Relaxed structures from a DFT study of C on Si's site near the interface of SiO2 on the polar faces of 4H-SiC (model 3)

They can include metastable forms and reference structures, such as a clean host or a free molecule. Learned potentials proposed many of the starting structures, and made any amorphous part.

A periodic cell (C92H8O62Si118, charge +1, net moment 1 μB), relaxed in r2SCAN:
280
Lattice="11.0972 0 0 -0.4268 11.089 0 -0.2774 0.1456 26.3739" pbc="T T T"
C 4.128 4.497 0.587
C 3.275 7.488 0.582
C 0.042 0.055 0.742
C 8.036 0.789 0.663
C 5.035 1.528 0.69
C 1.963 2.186 0.743
C 10.133 3.014 0.722
C 7.144 3.766 0.668
C 1.157 5.223 0.735
C 6.316 6.712 0.75
C 5.513 9.646 0.667
C 9.302 5.97 0.786
C 0.336 8.177 0.785
C 8.513 8.984 0.814
C 2.42 10.413 0.837
Si 3.72 2.754 1.223
Si 9.776 1.266 1.267
Si 6.743 2.029 1.3
Si 0.73 3.5 1.327
Si 8.855 4.245 1.315
Si 5.855 4.983 1.291
Si 2.869 5.74 1.253
Si 8.033 7.206 1.336
Si 5.015 7.943 1.292
Si 4.194 10.887 1.274
Si -0.101 6.46 1.36
Si 2.031 8.662 1.369
Si 10.233 9.449 1.4
Si 7.178 10.186 1.362
Si 1.629 0.547 1.614
C 9.733 1.279 3.196
C 6.732 2.025 3.192
C 3.726 2.765 3.156
C 0.751 3.502 3.223
C 8.86 4.24 3.21
C 5.863 4.984 3.184
C 2.889 5.733 3.169
C -0.093 6.463 3.246
C 8.02 7.22 3.224
C 5.013 7.945 3.191
C 7.169 10.167 3.235
C 4.173 10.892 3.192
C 2.042 8.67 3.257
C 10.179 9.43 3.279
C 1.617 0.547 3.405
Si 6.304 0.302 3.841
Si 8.444 2.513 3.83
Si 5.441 3.26 3.809
Si 2.462 4.005 3.818
Si 7.582 5.478 3.828
Si 4.588 6.219 3.821
Si 6.727 8.436 3.841
Si 3.348 1.052 3.877
Si 0.315 1.797 3.901
Si 10.57 4.74 3.853
Si 1.615 6.948 3.863
Si 9.73 7.7 3.873
Si 3.746 9.173 3.853
Si 0.77 9.891 3.94
Si 8.882 10.657 3.868
C 6.303 0.299 5.739
C 8.441 2.517 5.733
C 5.447 3.262 5.713
C 2.466 4.005 5.727
C 7.586 5.48 5.728
C 4.592 6.223 5.723
C 6.727 8.434 5.738
C 3.332 1.05 5.768
C 0.325 1.792 5.786
C 10.578 4.744 5.752
C 1.615 6.957 5.76
C 9.725 7.7 5.768
C 3.743 9.179 5.753
C 0.764 9.908 5.817
C 8.872 10.653 5.766
Si 6.727 2.028 6.342
Si 5.873 4.991 6.337
Si 1.616 0.559 6.404
Si 9.717 1.291 6.383
Si 3.745 2.778 6.36
Si 0.763 3.518 6.381
Si 8.87 4.247 6.352
Si 2.892 5.727 6.366
Si -0.09 6.469 6.384
Si 8.013 7.206 6.361
Si 5.02 7.944 6.364
Si 2.044 8.677 6.405
Si 10.147 9.42 6.41
Si 7.157 10.154 6.368
Si 4.173 10.899 6.379
C 6.723 2.026 8.229
C 3.738 2.778 8.247
C 8.88 4.253 8.242
C 5.874 4.996 8.225
C 1.609 0.562 8.309
C 9.72 1.288 8.267
C 0.768 3.518 8.278
C 2.888 5.732 8.261
C -0.084 6.478 8.282
C 8.019 7.211 8.251
C 5.016 7.947 8.259
C 2.036 8.685 8.301
C 10.148 9.425 8.309
C 7.155 10.148 8.264
C 4.16 10.899 8.269
Si 7.161 3.76 8.827
Si 10.992 0.064 8.931
Si 8.008 0.79 8.86
Si 5.007 1.541 8.866
Si 2.047 2.291 8.922
Si 10.157 3.011 8.883
Si 4.167 4.498 8.864
Si 1.187 5.242 8.91
Si 9.303 5.986 8.879
Si 6.313 6.725 8.861
Si 3.313 7.452 8.908
Si 0.333 8.198 8.946
Si 8.442 8.924 8.919
Si 5.44 9.673 8.893
Si 2.458 10.408 8.929
C 7.996 0.781 10.738
C 7.165 3.762 10.693
C 4.168 4.503 10.749
C 6.32 6.737 10.744
C 4.996 1.543 10.755
C 2.057 2.298 10.85
C 10.161 3.002 10.783
C 1.191 5.244 10.823
C 9.318 5.99 10.77
C 3.308 7.452 10.815
C 8.446 8.92 10.841
C 5.425 9.681 10.794
C 2.445 10.41 10.845
C 10.98 0.072 10.85
C 0.335 8.206 10.878
Si 6.718 2.034 11.282
Si 8.876 4.256 11.307
Si 5.888 5.004 11.291
Si 9.657 1.296 11.42
Si 3.784 2.805 11.44
Si 0.763 3.526 11.438
Si 2.906 5.718 11.421
Si 8.024 7.173 11.436
Si 5.023 7.943 11.389
Si 7.141 10.155 11.395
Si 4.147 10.926 11.434
Si 1.598 0.57 11.453
Si -0.086 6.469 11.468
Si 2.05 8.682 11.502
Si 10.144 9.438 11.508
C 6.694 2.017 13.098
C 8.863 4.263 13.128
C 5.883 5.024 13.109
C 5.022 7.927 13.269
C 7.106 10.133 13.278
C 1.571 0.601 13.356
C 9.561 1.285 13.354
C 3.801 2.955 13.433
C 0.562 3.486 13.361
C 2.966 5.598 13.351
C -0.07 6.453 13.398
C 8.029 7.133 13.373
C 4.12 10.977 13.366
C 2.08 8.656 13.463
C 10.144 9.458 13.474
C 2.867 4.115 13.712
Si 6.293 0.372 13.806
Si 0.163 1.745 13.833
Si 4.677 6.177 13.844
Si 8.253 2.668 13.861
Si 5.669 3.351 13.885
Si 10.431 4.761 13.909
Si 7.532 5.297 13.885
Si 6.733 8.377 13.851
Si 3.264 1.183 13.994
Si 1.663 6.869 14.047
Si 9.721 7.683 14.023
Si 3.832 9.191 13.992
Si 0.799 9.951 14.048
Si 8.75 10.648 13.989
O 1.695 3.752 14.316
C 7.165 3.762 15.118
O 6.463 0.6 15.426
O -0.03 1.831 15.482
O 4.882 5.974 15.462
H 9.713 7.651 15.508
O 6.695 8.285 15.48
O 10.19 4.733 15.558
O 4.208 9.17 15.627
O 8.477 10.68 15.642
O 3.106 1.095 15.656
O 1.692 6.956 15.705
O 0.987 10.157 15.711
H 7.146 3.746 16.203
Si 5.54 8.762 16.511
Si 7.124 11.101 16.465
Si 2.271 0.104 16.625
Si 0.132 2.004 16.998
Si 10.445 4.777 17.135
Si 4.781 6.041 17.064
Si 1.857 6.465 17.241
O 6.297 9.969 17.297
O 8.03 1.172 17.481
O 0.817 5.265 17.507
O 3.269 5.764 17.502
O 5.214 7.542 17.519
O 1.193 1.02 17.59
O 10.485 3.189 17.697
O 5.629 4.88 17.784
O 2.763 10.58 17.776
O 9.402 5.661 17.973
O 1.687 7.602 18.377
Si 7.66 1.655 18.97
O 7.104 3.17 18.991
Si 5.772 4.079 19.183
Si 2.634 10.504 19.399
O 4.514 3.12 19.548
Si 9.609 6.299 19.475
O 10.465 7.682 19.489
O 6.577 0.67 19.669
Si 0.913 8.145 19.707
O 1.225 9.746 19.737
O 9.057 1.59 19.791
O 3.892 9.592 19.858
O 3.082 0.913 20.036
O 8.141 6.634 20.008
O 10.405 5.15 20.314
O 5.974 5.16 20.364
O 5.866 7.82 20.525
Si 3.879 2.169 20.717
Si 6.752 6.504 20.816
Si 4.796 8.922 21.031
O 1.366 7.585 21.161
Si 6.311 0.592 21.285
Si 9.09 1.681 21.408
O 5.05 1.532 21.635
O 2.955 3.067 21.682
O 5.613 10.148 21.723
O 9.456 3.181 21.833
Si 10.383 4.499 21.803
O 10.15 0.637 22.011
O 7.626 1.241 21.968
O 3.793 8.175 22.037
O 2.851 5.709 22.079
Si 2.482 7.274 22.302
O 0.739 4.165 22.391
O 7.109 6.344 22.386
Si 2.343 4.258 22.591
O 9.669 5.585 22.738
O 8.742 9.624 23.254
Si 8.282 5.978 23.432
Si 9.51 11.039 23.456
O 2.015 7.595 23.852
O -0.118 11.004 24.119
O 2.751 4.166 24.168
O 8.67 7.266 24.305
Si 8.058 8.729 24.421
O 9.032 0.833 24.453
O 7.842 4.863 24.484
O 6.451 8.604 24.513
O 5.32 4.177 24.59
O 7.124 2.415 24.657
O 4.071 6.412 24.744
O 3.962 9.112 24.677
O 5.972 11.09 24.65
Si 3.937 4.826 25.092
Si 3.166 7.737 25.05
Si 7.595 0.985 25.186
Si 6.784 3.875 25.19
Si 5.389 9.668 25.186
Si 0.831 0.39 25.564
O 1.367 1.967 25.695
O 8.542 9.433 25.785
O 1.755 10.547 25.785
H 4.766 1.654 25.964
H 9.889 3.184 25.997
H 0.823 5.363 26.01
H 6.057 6.858 26.028
H 9.061 6.129 26.072
H 0.058 8.336 26.061

A periodic cell (C92H8O62Si118, charge -1, net moment 1 μB), relaxed in r2SCAN:
280
Lattice="11.0972 0 0 -0.4268 11.089 0 -0.2774 0.1456 26.3739" pbc="T T T"
C 4.116 4.502 0.594
C 3.27 7.492 0.569
C 0.036 0.059 0.744
C 8.03 0.797 0.664
C 5.026 1.533 0.69
C 1.955 2.19 0.745
C 10.125 3.019 0.72
C 7.131 3.774 0.663
C 1.149 5.228 0.734
C 5.506 9.654 0.665
C 9.292 5.975 0.781
C 6.308 6.717 0.75
C 0.329 8.181 0.782
C 8.507 8.989 0.812
C 2.415 10.418 0.838
Si 3.712 2.76 1.226
Si 9.769 1.27 1.269
Si 6.735 2.037 1.299
Si 0.722 3.505 1.328
Si 8.843 4.25 1.31
Si 5.844 4.989 1.292
Si 2.862 5.748 1.252
Si 8.024 7.211 1.335
Si 5.007 7.949 1.287
Si 4.188 10.892 1.275
Si -0.11 6.464 1.357
Si 2.027 8.663 1.362
Si 10.225 9.453 1.4
Si 7.171 10.192 1.36
Si 1.622 0.551 1.615
C 9.725 1.283 3.195
C 6.723 2.029 3.19
C 3.718 2.767 3.156
C 0.742 3.505 3.221
C 8.85 4.243 3.206
C 5.854 4.987 3.184
C 2.88 5.738 3.167
C -0.103 6.466 3.241
C 8.011 7.223 3.222
C 5.004 7.949 3.187
C 7.161 10.17 3.233
C 4.166 10.895 3.192
C 2.035 8.672 3.251
C 10.171 9.432 3.277
C 1.61 0.55 3.404
Si 6.297 0.305 3.845
Si 8.435 2.516 3.833
Si 5.433 3.263 3.813
Si 2.454 4.008 3.82
Si 7.572 5.481 3.831
Si 4.579 6.223 3.824
Si 6.718 8.439 3.843
Si 3.34 1.054 3.881
Si 0.306 1.799 3.903
Si 10.56 4.743 3.854
Si 1.605 6.95 3.864
Si 9.72 7.702 3.874
Si 3.738 9.175 3.855
Si 0.763 9.892 3.94
Si 8.874 10.659 3.871
C 6.295 0.301 5.739
C 8.432 2.518 5.732
C 5.438 3.262 5.713
C 2.458 4.006 5.723
C 10.567 4.745 5.747
C 7.575 5.482 5.727
C 4.583 6.224 5.722
C 6.717 8.435 5.738
C 3.324 1.05 5.766
C 0.315 1.792 5.782
C 1.606 6.957 5.756
C 9.714 7.701 5.764
C 3.734 9.18 5.751
C 0.754 9.906 5.812
C 8.863 10.654 5.764
Si 5.864 4.991 6.347
Si 1.606 0.557 6.407
Si 9.707 1.292 6.389
Si 6.719 2.029 6.354
Si 3.737 2.778 6.366
Si 0.753 3.519 6.382
Si 8.86 4.249 6.36
Si 2.882 5.727 6.37
Si -0.101 6.471 6.388
Si 8.003 7.207 6.369
Si 5.01 7.944 6.372
Si 2.035 8.676 6.409
Si 10.137 9.42 6.415
Si 7.149 10.156 6.378
Si 4.165 10.899 6.387
C 6.715 2.026 8.235
C 3.728 2.776 8.244
C 8.87 4.253 8.24
C 5.864 4.992 8.229
C 1.599 0.556 8.298
C 9.71 1.288 8.264
C 0.758 3.517 8.265
C 2.878 5.73 8.256
C -0.097 6.48 8.275
C 8.009 7.21 8.252
C 5.006 7.944 8.259
C 2.027 8.681 8.295
C 10.137 9.424 8.304
C 7.147 10.149 8.266
C 4.153 10.897 8.268
Si 7.155 3.759 8.846
Si 10.981 0.063 8.94
Si 8.001 0.792 8.878
Si 4.997 1.542 8.88
Si 2.033 2.286 8.918
Si 10.148 3.011 8.889
Si 4.153 4.495 8.877
Si 1.173 5.241 8.91
Si 9.293 5.984 8.89
Si 6.302 6.721 8.873
Si 3.301 7.447 8.918
Si 8.434 8.923 8.931
Si 5.433 9.668 8.903
Si 2.45 10.404 8.932
Si 0.323 8.2 8.953
C 7.165 3.762 10.71
C 6.309 6.728 10.748
C 10.97 0.07 10.844
C 7.992 0.785 10.751
C 4.982 1.543 10.761
C 2.037 2.286 10.816
C 10.158 3.003 10.77
C 4.15 4.498 10.755
C 1.168 5.243 10.8
C 9.31 5.989 10.771
C 3.291 7.443 10.816
C 8.44 8.916 10.841
C 5.421 9.668 10.793
C 2.44 10.403 10.831
C 0.325 8.211 10.87
Si 6.704 2.034 11.307
Si 8.89 4.252 11.339
Si 5.874 4.994 11.309
Si 9.664 1.309 11.445
Si 0.761 3.522 11.443
Si 2.87 5.705 11.435
Si 8.016 7.167 11.448
Si 5.006 7.927 11.402
Si 7.138 10.153 11.407
Si 4.142 10.915 11.434
Si 1.591 0.562 11.453
Si 3.741 2.801 11.452
Si -0.093 6.476 11.475
Si 2.039 8.682 11.514
Si 10.138 9.443 11.527
C 6.67 2.023 13.12
C 5.878 5.007 13.12
C 8.961 4.255 13.159
C 1.582 0.574 13.327
C 4.989 7.882 13.273
C 7.115 10.133 13.278
C 4.128 10.951 13.339
C 9.625 1.345 13.357
C 3.625 2.936 13.415
C 0.927 3.575 13.369
C 2.839 5.527 13.359
C -0.07 6.487 13.378
C 8.022 7.124 13.368
C 2.464 3.998 13.523
C 2.073 8.661 13.462
C 10.14 9.466 13.479
Si 6.287 0.358 13.805
Si 0.291 1.825 13.904
Si 8.271 2.678 13.876
Si 5.599 3.352 13.919
Si 7.567 5.275 13.895
Si 4.598 6.1 13.852
Si 6.718 8.354 13.852
Si 3.258 1.137 13.972
Si 10.594 4.764 13.967
Si 9.713 7.684 14.029
Si 3.822 9.175 13.993
Si 8.776 10.688 14.008
Si 1.636 6.889 14.065
Si 0.798 9.966 14.076
C 7.157 3.76 15.118
O 6.415 0.556 15.421
O 0.021 1.665 15.486
O 10.197 4.897 15.545
O 4.806 5.925 15.466
H 9.7 7.665 15.508
O 6.679 8.246 15.474
O 3.181 1.044 15.611
O 4.204 9.144 15.618
O 8.433 10.673 15.637
O 1.682 6.966 15.715
O 1.024 10.172 15.716
H 7.205 3.77 16.202
O 1.171 3.799 16.494
Si 5.527 8.727 16.509
Si 7.089 11.088 16.469
Si 2.262 0.177 16.645
Si 0.497 2.404 16.857
Si 10.687 4.642 17.119
Si 4.709 6.007 17.071
Si 1.83 6.586 17.301
O 6.284 9.931 17.294
O 1.329 1.181 17.535
O 7.906 1.182 17.47
O 3.205 5.793 17.542
O 5.2 7.501 17.505
O 10.337 3.078 17.666
O 5.564 4.838 17.768
O 0.608 5.733 17.834
O 2.77 10.596 17.777
O 9.399 5.465 17.934
O 1.852 7.828 18.361
Si 7.647 1.671 18.961
O 7.094 3.184 19.036
Si 5.776 4.105 19.192
Si 9.685 6.245 19.316
O 10.527 7.67 19.406
Si 2.627 10.537 19.389
O 4.521 3.172 19.629
O 6.556 0.695 19.693
Si 0.94 8.206 19.66
O 9.027 1.545 19.795
O 1.211 9.818 19.79
O 8.222 6.671 19.909
O 3.883 9.616 19.876
O 3.119 0.932 20.065
O 6.008 5.241 20.317
O 10.425 5.2 20.354
O 5.942 7.892 20.473
Si 6.845 6.569 20.714
Si 3.895 2.18 20.755
Si 4.822 8.933 21.002
O 1.405 7.622 21.123
Si 6.311 0.602 21.301
Si 9.079 1.685 21.39
O 5.066 1.552 21.689
O 5.602 10.159 21.747
O 2.963 3.046 21.751
O 9.425 3.19 21.811
Si 10.372 4.5 21.79
O 10.165 0.674 22.023
O 7.638 1.217 22.003
O 3.862 8.118 22.012
O 2.826 5.694 22.078
O 7.185 6.413 22.304
Si 2.504 7.276 22.251
O 0.717 4.125 22.402
Si 2.312 4.251 22.597
O 9.689 5.526 22.825
O 8.739 9.648 23.253
Si 8.284 6.005 23.401
Si 9.513 11.06 23.447
O 2.046 7.602 23.819
O -0.118 10.999 24.123
O 2.699 4.197 24.195
O 8.684 7.285 24.293
Si 8.067 8.742 24.413
O 9.051 0.832 24.482
O 7.728 4.951 24.474
O 6.46 8.622 24.523
O 5.265 4.103 24.607
O 7.173 2.447 24.657
O 3.971 9.119 24.673
O 5.971 11.114 24.661
O 4.094 6.405 24.754
Si 3.179 7.734 25.022
Si 3.911 4.821 25.094
Si 7.606 1.003 25.183
Si 6.756 3.89 25.179
Si 5.394 9.684 25.181
Si 0.825 0.393 25.562
O 1.361 1.97 25.699
O 8.55 9.436 25.787
O 1.752 10.555 25.786
H 4.755 1.661 25.965
H 9.882 3.187 25.995
H 0.816 5.365 26.009
H 6.052 6.86 26.029
H 9.046 6.138 26.065
H 0.048 8.339 26.058

A periodic cell (C92H8O62Si118), relaxed in r2SCAN:
280
Lattice="11.0972 0 0 -0.4268 11.089 0 -0.2774 0.1456 26.3739" pbc="T T T"
C 4.114 4.501 0.593
C 3.268 7.491 0.57
C 0.035 0.058 0.746
C 8.028 0.796 0.665
C 5.024 1.531 0.691
C 1.953 2.189 0.746
C 10.123 3.018 0.721
C 7.128 3.773 0.662
C 1.147 5.227 0.735
C 5.504 9.653 0.667
C 9.29 5.974 0.782
C 6.305 6.715 0.751
C 0.327 8.18 0.784
C 8.505 8.987 0.812
C 2.413 10.416 0.84
Si 3.71 2.759 1.223
Si 2.86 5.747 1.248
Si 9.767 1.268 1.266
Si 6.734 2.035 1.296
Si 0.719 3.503 1.325
Si 8.84 4.248 1.307
Si 5.841 4.987 1.289
Si 8.021 7.21 1.333
Si 5.005 7.948 1.285
Si 4.187 10.89 1.274
Si -0.112 6.462 1.355
Si 2.026 8.662 1.361
Si 10.223 9.452 1.398
Si 7.169 10.191 1.358
Si 1.62 0.549 1.615
C 9.723 1.281 3.197
C 6.721 2.027 3.192
C 3.716 2.765 3.158
C 0.74 3.503 3.223
C 8.847 4.241 3.207
C 5.852 4.985 3.186
C 2.878 5.736 3.168
C -0.105 6.464 3.243
C 8.009 7.222 3.224
C 5.002 7.947 3.189
C 7.159 10.169 3.236
C 4.164 10.893 3.194
C 2.033 8.67 3.254
C 10.169 9.431 3.279
C 1.608 0.548 3.407
Si 6.295 0.304 3.842
Si 8.432 2.514 3.83
Si 5.431 3.261 3.809
Si 2.452 4.006 3.816
Si 10.557 4.741 3.85
Si 7.57 5.48 3.827
Si 4.577 6.221 3.82
Si 6.716 8.438 3.841
Si 3.338 1.052 3.877
Si 0.304 1.797 3.899
Si 1.603 6.949 3.86
Si 9.718 7.701 3.871
Si 3.736 9.174 3.853
Si 0.761 9.889 3.937
Si 8.872 10.658 3.868
C 6.293 0.299 5.743
C 8.429 2.516 5.736
C 5.437 3.26 5.715
C 2.456 4.004 5.725
C 10.565 4.743 5.749
C 7.574 5.48 5.73
C 4.582 6.222 5.724
C 6.714 8.433 5.741
C 3.322 1.048 5.769
C 0.312 1.789 5.784
C 1.604 6.955 5.758
C 9.712 7.699 5.766
C 3.732 9.178 5.755
C 0.753 9.903 5.814
C 8.86 10.652 5.767
Si 5.863 4.989 6.341
Si 1.603 0.553 6.4
Si 9.704 1.29 6.386
Si 6.716 2.027 6.351
Si 3.735 2.776 6.359
Si 0.75 3.517 6.374
Si 8.858 4.246 6.356
Si 2.881 5.725 6.363
Si -0.104 6.469 6.382
Si 8.001 7.205 6.365
Si 5.008 7.942 6.369
Si 2.033 8.673 6.406
Si 10.135 9.418 6.411
Si 7.147 10.154 6.375
Si 4.164 10.898 6.384
C 6.711 2.024 8.241
C 3.726 2.774 8.246
C 8.869 4.25 8.245
C 5.864 4.99 8.232
C 1.596 0.551 8.298
C 9.707 1.287 8.27
C 0.755 3.515 8.266
C 2.876 5.727 8.259
C -0.1 6.479 8.277
C 8.006 7.208 8.254
C 5.002 7.941 8.265
C 2.026 8.677 8.3
C 10.135 9.422 8.305
C 7.145 10.147 8.27
C 4.151 10.896 8.274
Si 7.155 3.756 8.844
Si 10.977 0.059 8.935
Si 7.997 0.789 8.878
Si 4.994 1.54 8.876
Si 2.029 2.279 8.901
Si 10.147 3.009 8.884
Si 4.155 4.494 8.863
Si 1.169 5.241 8.896
Si 9.29 5.983 8.886
Si 6.301 6.72 8.87
Si 3.298 7.443 8.915
Si 0.32 8.199 8.949
Si 8.432 8.921 8.928
Si 5.431 9.666 8.902
Si 2.448 10.4 8.929
C 7.166 3.759 10.713
C 6.307 6.726 10.75
C 10.966 0.067 10.845
C 7.986 0.785 10.755
C 4.977 1.543 10.776
C 2.032 2.28 10.81
C 10.16 3.001 10.782
C 4.15 4.495 10.755
C 1.165 5.242 10.799
C 9.308 5.988 10.774
C 3.288 7.434 10.834
C 8.437 8.916 10.844
C 5.417 9.665 10.798
C 2.438 10.397 10.833
C 0.323 8.21 10.872
Si 6.706 2.035 11.312
Si 8.888 4.254 11.341
Si 5.881 4.995 11.305
Si 1.585 0.549 11.447
Si 9.66 1.301 11.446
Si 3.731 2.797 11.408
Si 0.763 3.519 11.405
Si 2.867 5.696 11.403
Si 8.014 7.169 11.447
Si 5.009 7.925 11.406
Si 7.135 10.151 11.41
Si 4.139 10.906 11.438
Si -0.1 6.481 11.471
Si 2.032 8.68 11.519
Si 10.133 9.441 11.527
C 6.668 2.027 13.128
C 5.889 5.008 13.117
C 8.969 4.254 13.163
C 1.577 0.563 13.322
C 4.985 7.876 13.279
C 7.11 10.133 13.281
C 4.125 10.951 13.341
C 9.625 1.343 13.358
C 3.585 2.959 13.444
C 0.972 3.585 13.381
C 2.829 5.479 13.391
C -0.075 6.494 13.375
C 8.02 7.125 13.371
C 2.46 3.996 13.528
C 2.071 8.654 13.467
C 10.136 9.465 13.484
Si 6.285 0.357 13.815
Si 0.294 1.805 13.903
Si 8.277 2.676 13.882
Si 5.624 3.368 13.927
Si 7.578 5.284 13.897
Si 4.62 6.095 13.86
Si 6.717 8.355 13.861
Si 3.242 1.117 13.968
Si 10.592 4.782 13.964
Si 9.706 7.69 14.035
Si 3.82 9.171 14.004
Si 8.771 10.685 14.017
Si 1.615 6.894 14.073
Si 0.792 9.957 14.085
C 7.166 3.769 15.125
O 6.416 0.562 15.426
O 0.019 1.701 15.481
O 10.204 4.892 15.54
O 4.798 5.917 15.468
H 9.702 7.659 15.513
O 6.68 8.245 15.479
O 3.193 1.044 15.601
O 4.208 9.144 15.623
O 8.432 10.677 15.64
O 1.697 6.956 15.713
O 1.03 10.181 15.715
H 7.219 3.783 16.209
O 1.237 3.813 16.427
Si 5.532 8.731 16.52
Si 7.091 11.098 16.48
Si 2.277 0.181 16.65
Si 0.551 2.444 16.838
Si 10.676 4.671 17.126
Si 4.721 6.003 17.082
Si 1.844 6.584 17.31
O 6.287 9.936 17.297
O 1.351 1.203 17.517
O 7.91 1.196 17.47
O 3.217 5.793 17.548
O 5.208 7.499 17.505
O 10.399 3.11 17.665
O 5.58 4.832 17.763
O 0.628 5.718 17.829
O 2.782 10.598 17.775
O 9.402 5.494 17.922
O 1.853 7.83 18.356
Si 7.651 1.674 18.97
O 7.106 3.19 19.037
Si 5.783 4.104 19.197
Si 9.674 6.26 19.323
O 10.53 7.674 19.395
Si 2.632 10.541 19.394
O 4.527 3.171 19.621
O 6.558 0.698 19.692
Si 0.941 8.212 19.66
O 9.036 1.547 19.792
O 1.212 9.824 19.777
O 8.21 6.685 19.898
O 3.885 9.618 19.875
O 3.121 0.938 20.058
O 6.008 5.246 20.314
O 10.409 5.203 20.346
O 5.934 7.895 20.471
Si 6.84 6.576 20.717
Si 3.897 2.185 20.754
Si 4.82 8.938 21.008
O 1.404 7.627 21.12
Si 6.313 0.605 21.302
Si 9.085 1.685 21.391
O 5.068 1.556 21.686
O 2.965 3.053 21.743
O 5.603 10.163 21.748
O 9.428 3.191 21.806
Si 10.369 4.504 21.786
O 10.168 0.671 22.023
O 7.642 1.22 21.999
O 3.856 8.127 22.016
O 2.828 5.7 22.073
O 7.188 6.419 22.302
Si 2.502 7.28 22.252
O 0.718 4.134 22.388
Si 2.312 4.257 22.592
O 9.687 5.529 22.82
O 8.737 9.647 23.253
Si 8.284 6.007 23.402
Si 9.513 11.058 23.447
O 2.043 7.602 23.82
O -0.118 10.996 24.124
O 2.695 4.2 24.19
O 8.685 7.284 24.297
Si 8.067 8.741 24.414
O 9.052 0.831 24.481
O 7.724 4.953 24.472
O 6.46 8.621 24.526
O 5.261 4.1 24.607
O 7.174 2.446 24.657
O 3.969 9.118 24.675
O 5.97 11.114 24.661
O 4.092 6.405 24.754
Si 3.177 7.734 25.02
Si 3.908 4.82 25.09
Si 7.605 1.001 25.181
Si 6.754 3.889 25.175
Si 5.392 9.683 25.18
Si 0.824 0.392 25.561
O 1.359 1.968 25.701
O 8.549 9.435 25.789
O 1.751 10.553 25.79
H 4.754 1.659 25.966
H 9.88 3.184 25.996
H 0.814 5.364 26.01
H 6.05 6.86 26.03
H 9.042 6.137 26.066
H 0.047 8.338 26.06
